* tetragonal zinc indium tin phosphide ZnIn2SnP4 (space group I-42m), temperature: 300: DFT-PBEsol lattice thermal conductivity along c at 300 K by the Boltzmann equation in PBEsol 38.53 W/(m K)
* Cd3Te2Se (space group Cc), temperature: 300: DFT-PBEsol lattice thermal conductivity along c at 300 K by the Boltzmann equation in PBEsol 4.21 W/(m K)
* rock salt PbSe (space group Fm-3m), temperature: 300: DFT-PBEsol lattice thermal conductivity along c at 300 K by the Boltzmann equation in PBEsol 1.90 W/(m K) [experimental value: thermal conductivity = 0.017 W/(cm K) (298 K, lattice part)]
* monoclinic strontium phosphide Sr3P14 (space group P21/c), temperature: 300: DFT-PBEsol lattice thermal conductivity along c at 300 K by the Boltzmann equation in PBEsol 0.79 W/(m K)
* chalcopyrite CuGaTe2 (space group I-42d), temperature: 300: DFT-PBEsol lattice thermal conductivity along c at 300 K by the Boltzmann equation in PBEsol 12.94 W/(m K) [experimental value: thermal conductivity = 0.064 W/(cm K) (chalcopyrite)]
* orthorhombic barium aluminum oxide Ba2Al2O5 (space group Pbca), temperature: 300: DFT-PBEsol lattice thermal conductivity along c at 300 K by the Boltzmann equation in PBEsol 1.48 W/(m K)
* rhombohedral magnesium zirconium oxide MgZrO3 (space group R3c), temperature: 300: DFT-PBEsol lattice thermal conductivity along c at 300 K by the Boltzmann equation in PBEsol 10.27 W/(m K)
* tetragonal copper zinc gallium telluride CuZn2GaTe4 (space group I-42m), temperature: 300: DFT-PBEsol lattice thermal conductivity along c at 300 K by the Boltzmann equation in PBEsol 12.01 W/(m K)
* wurtzite-derived Mg2SbN3 (space group Cmc21), temperature: 300: DFT-PBEsol lattice thermal conductivity along c at 300 K by the Boltzmann equation in PBEsol 43.35 W/(m K)
* tetragonal potassium aluminum telluride KAlTe2 (space group I4/mcm), temperature: 300, grain: 20: DFT-PBEsol lattice thermal conductivity along c at 300 K by the Boltzmann equation in PBEsol 3.63 W/(m K)
* rhombohedral Ca2TeS (space group R3m), temperature: 300, grain: 20: DFT-PBEsol lattice thermal conductivity along c at 300 K by the Boltzmann equation in PBEsol 0.80 W/(m K)
* B3 BeSe, temperature: 300: DFT-PBEsol lattice thermal conductivity along c at 300 K by the Boltzmann equation in PBEsol 110.18 W/(m K)
* scheelite-type LuVO4, temperature: 300, grain: 20: DFT-PBEsol lattice thermal conductivity along c at 300 K by the Boltzmann equation in PBEsol 4.93 W/(m K) [experimental value: LuVO4 (zircon type, I41/amd): thermal conductivity = 9.77 W/(m K) (along c)]
* trirutile ZnSb2O6, temperature: 300, grain: 50: DFT-PBEsol lattice thermal conductivity along c at 300 K by the Boltzmann equation in PBEsol 16.42 W/(m K)
* rhombohedral scandium indium sulfide Sc3InS6 (space group R3), temperature: 300: DFT-PBEsol lattice thermal conductivity along c at 300 K by the Boltzmann equation in PBEsol 2.90 W/(m K)
* tetragonal gallium molybdenum oxide Ga2MoO6 (space group P42/mnm), temperature: 300: DFT-PBEsol lattice thermal conductivity along c at 300 K by the Boltzmann equation in PBEsol 3.97 W/(m K)